Computed values

Compound; Symmetry; Functional; Remark; E_form [eV/atom]; expt.
monoclinic Mo3S3SeTe2; No. 8; PBEsol; doubtful: it includes the strain energy of another functional's geometry; -0.67; -
rhombohedral CaAgTeCl; No. 166; r²SCAN+D4; doubtful: it includes the strain energy of another functional's geometry; -1.52; -
monoclinic Rb2KTlI4; No. 10; PET-OMat-S (machine-learned potential); -; -1.40; -
cubic Mg3NP; No. 221; r²SCAN+SOC; -; -0.88; -
tetragonal ordered Zr0.5Ti1.5Ge; No. 107; PBEsol; -; -0.72; -
tetragonal Hf2TaVC4; No. 139; r²SCAN; -; -0.82; -
monoclinic K2AcAlSe4; No. 10; MACE-MPA-0 (machine-learned potential); -; -1.30; -
YTaAs; I4/mmm; r²SCAN; -; -0.94; -
trigonal MgSc2C2; No. 164; r²SCAN; -; -0.30; -
Rb2YScSeS3; Pm; PBEsol; -; -1.80; -
rhombohedral Ba2ZnAl; No. 160; HSE06; -; -0.18; -
Cu3Au-type Ni3Sn; -; LDA; -; -0.24; Ni3Sn (P63/mmc): formation enthalpy -97.3 kJ/mol (298 K)
Sr4N2HBr; R-3m; HSE06; doubtful: it includes the strain energy of another functional's geometry; -0.99; -
hexagonal SrCo2Al9; No. 191; HSE06; doubtful: it includes the strain energy of another functional's geometry; -0.39; -
tetragonal BaMgSn; No. 129; PET-OMat-S (machine-learned potential); -; -0.58; -
Hf3TiN; Pm-3m; HSE06; doubtful: it includes the strain energy of another functional's geometry; -0.71; -